Computed values

| compound | symmetry | functional | valence-band spin splitting [meV] | spin-splitting energy ΔE (CB) [meV] |
|---|---|---|---|---|
| CdAs2 | #92 | r2SCAN + spin-orbit coupling | 50 | 0.00 |